Calculated properties

Ti₁₉GeS₃₆ (P-3m1, no. 164)
functional: r²SCAN
bulk modulus: 41 GPa

nickel zinc silicide (Ni₅Zn₄Si₂) (Immm, no. 71), slab: large
functional: RPBE
remark: +0.42 eV and +0.78 eV on other faces
RPBE adsorption energy difference (COOH minus HCOO): 0.49 eV

modderite (CoAs), (011) face, slab: large
functional: r²SCAN
E_ads(H) from r2SCAN: -0.18 eV
E_ads(S) from r2SCAN: -0.47 eV
r2SCAN adsorption energy of H relative to that of S: 0.29 eV

magnesium molybdenum oxide (Mg₉Mo₃O₁₆) (P2, no. 3)
functional: r²SCAN+U
elastic shear modulus: 67 GPa
Young's modulus E: 174 GPa